DFT results

At the MACE-MPA-0 (machine-learned potential) level, neutral V_Se (site 2 of 2) in ordered In0.5Al0.5Se [R3m] (28-atom cell, chemical potentials of the pure elements) shows a defect formation enthalpy ΔHf of 1.62 eV. According to rVV10, neutral V_Bi (site 3 of 3) in Ge4Bi3InTe10 [Pm] (36-atom cell, chemical potentials of the pure elements) has a defect formation enthalpy ΔHf of 1.09 eV. At the DFT-HSE06 level, neutral V_Pd (next to 4 Cu, 4 Pd and 4 Sn) in Pd2CuSn [P4/mmm] (32-atom cell, chemical potentials of the pure elements) (remark: doubtful: it includes the strain energy of another functional's geometry) shows a defect formation enthalpy ΔHf of 1.58 eV. At the SevenNet-l3i5 (machine-learned potential) level, neutral V_Ge (site 4 of 8) in SnGe2 [Pmm2] (in the tin-rich limit, using a cell of 24 atoms) shows a defect formation enthalpy ΔHf of 1.49 eV.